{"formula": "HgTe6", "sg": "C2", "case": "temperature: 300, bands: hse06, carriers: electrons, doping: 19", "xc": "r2SCAN's bands fitted to HSE06's (with spin-orbit coupling)", "band gap used in the calculation (HSE06 with spin-orbit coupling) [eV]": 0.98}
{"formula": "Ba2Si3O6(TeO3)2", "sg": "P213", "xc": "r2SCAN", "volume [Å^3/atom]": 14.5}